DFT results

crystal, symmetry, theory, result
Ti2In2O7, Pnma, HSE06, computed min. direct gap 2.59 eV; computed Eg^SOC 2.59 eV
Pb11MgBa, C2/m, r2SCAN+rVV10, total magnetic moment per atom 0.00 μB/atom
HgZr(101) slab, P4/mmm, r2SCAN, surface energy per unit area 1.36 J m⁻²
BeAg2SiS4, Pc, r2SCAN+rVV10, elastic shear modulus 24 GPa; modulus of elasticity 65 GPa